An O atom (neighbours Zn at 1.86 Å (which has 3 O), Zn at 1.95 Å (4 O), Zn at 2.02 Å (4 O), Zn at 2.12 Å (5 O); 2.69 Å from the defect) at an O vacancy (charge +2; the missing O was bonded to 1 In and 3 Zn; nearest metals Zn at 2.2 Å, Zn at 2.4 Å, Zn at 2.4 Å, In at 2.6 Å and Zn at 3.1 Å) in amorphous In-Zn mixed oxide with a molar In-to-Zn ratio of 1:3 (broadened by 1 eV, energy scale aligned to the experimental peak of ZnO) was studied in r2SCAN with half a core hole (remark: such values missed their lab check; a learned potential made the glass), where its peak energy of the O K-edge absorption (5th of 5 peaks) equals 546.2 eV.

Within r2SCAN with half a core hole, an O atom (neighbours Ga at 1.84 Å (which has 5 O), Zn at 1.97 Å (4 O), In at 2.06 Å (5 O)) in amorphous 2:3:1 indium-gallium-zinc oxide (defect-free, melt-quenched sample 8, broadened by 1 eV, energy scale aligned to the experimental peak of ZnO) (remark: such values missed their lab check; a learned potential made the glass) is found to have a peak energy of the O K-edge absorption (5th of 5 peaks) of 547.3 eV.

Within r2SCAN with half a core hole, an O atom (neighbours Ga at 2.03 Å (which has 5 O), In at 2.11 Å (6 O), In at 2.16 Å (6 O)) in amorphous In-Ga-Zn oxide (In:Ga:Zn = 10:1:1) (defect-free, quenched sample 6, rearranged to a lower form, 1 eV broadening, energy scale calibrated to ZnO's measured peak) (remark: such values missed their lab check; a learned potential made the glass) is found to have a peak energy of the O K-edge absorption (5th of 5 peaks) of 546.2 eV.

An O atom (neighbours Ga at 1.88 Å (which has 4 O), Zn at 1.96 Å (4 O), Zn at 2.09 Å (4 O), Zn at 2.18 Å (4 O); 2.66 Å from the defect) at an O vacancy (charge +2; the missing O was bonded to 1 Ga and 2 Zn; nearest metals Zn at 2.3 Å, Zn at 2.6 Å, Zn at 2.7 Å, Zn at 2.7 Å and Ga at 3.1 Å) in amorphous Ga-Zn mixed oxide with a molar Ga-to-Zn ratio of 1:5 (broadened by 1 eV, energy scale aligned to the experimental peak of ZnO) was studied in r2SCAN with half a core hole (remark: such values missed their lab check; a learned potential made the glass; includes a lasting rearrangement of the glass), where its peak energy of the O K-edge absorption (5th of 5 peaks) equals 542.5 eV.

An O atom (neighbours Ga at 1.90 Å (which has 4 O), Ga at 1.93 Å (5 O), Zn at 2.05 Å (6 O), Zn at 2.12 Å (4 O)) in amorphous Ga-Zn oxide (Ga:Zn = 2:1) (defect-free, quenched sample 1, 1 eV broadening, energy scale calibrated to ZnO's measured peak) was studied in r2SCAN with a full core hole (remark: such values missed their lab check; a learned potential made the glass), where its peak energy of the O K-edge absorption (5th of 5 peaks) equals 546.3 eV.

Within r2SCAN with a full core hole, an O atom (neighbours Ga at 1.85 Å (which has 4 O), Ga at 1.87 Å (4 O), Ga at 2.03 Å (4 O); 2.97 Å from the defect) at an O vacancy (charge +2; the missing O was bonded to 3 Ga and 1 Zn; nearest metals Ga at 1.9 Å, Zn at 2.4 Å, Ga at 2.4 Å, Ga at 2.5 Å and Ga at 3.2 Å) in amorphous Ga-Zn oxide (Ga:Zn = 5:1) (1 eV broadening, energy scale calibrated to ZnO's measured peak) (remark: such values missed their lab check; a learned potential made the glass) is found to have a peak energy of the O K-edge absorption (5th of 5 peaks) of 545.4 eV.

An O atom (neighbours In at 2.10 Å (which has 5 O), In at 2.14 Å (5 O), In at 2.19 Å (5 O); 3.18 Å from the defect) at an O vacancy (charge +2; the missing O was bonded to 3 In; nearest metals In at 2.3 Å, In at 2.5 Å, In at 3.2 Å, In at 3.6 Å and In at 3.7 Å) in amorphous In-Zn mixed oxide with a molar In-to-Zn ratio of 5:1 (broadened by 1 eV, energy scale aligned to the experimental peak of ZnO) was studied in LAK with a full core hole on r2SCAN geometries (remark: such values missed their lab check; a learned potential made the glass; includes a lasting rearrangement of the glass), where its peak energy of the O K-edge absorption (5th of 7 peaks) equals 538.7 eV, its peak energy of the O K-edge absorption (6th of 7 peaks) equals 543.4 eV and its peak energy of the O K-edge absorption (7th of 7 peaks) equals 545.4 eV.